1. amorphous SiO2 with a methylated surface, used as a model of SiOCH, having 2.8 Si-CH3 and 1.4 OH per square nanometer, reaction [C4H9O3P]H* + Ru(EtCp)(dmpd) → [C4H9O3P]Ru(EtCp)* + Hdmpd (Ru(EtCp)(dmpd) = (2,4-dimethylpentadienyl)(ethylcyclopentadienyl)ruthenium) at a full inhibitor layer of butylphosphonic acid (bound by BuPO3H2 + OH* → PC4H10O3* + H2O; 0.7 per nm²), lateral cell area: 1.45 nm²: ωB97M-V//r2SCAN+rVV10 (remark: not checked against measurements; one patch of a glass that a learned potential made; the slab may have a lower form; the top may be a constrained point on the way into the layer) apparent barrier (transition state vs. separated reactants) 0.82 eV
2. a-InGaZnO4 (low density, 5.53 g/cc), In atom (neighbours O at 2.10, 2.13, 2.14 and 2.19 Å; H at 1.83 Å; nearest metal Zn at 2.99 Å; 1.83 Å from the defect) at an O vacancy holding two H (charge +2; as one H on metal and a hydroxyl; the missing O was bonded to 2 In and 2 Zn; nearest metals In at 1.9 Å, In at 2.1 Å, Zn at 2.4 Å, Zn at 3.1 Å and Ga at 3.6 Å): LAK ΔSCF on r2SCAN geometries (remark: not checked against measurements; a learned potential made the glass; without the cell's charged background, about 0.2 eV higher per unit of positive charge) ΔBE(In 3d) relative to the In mean in the defect-free film 0.76 eV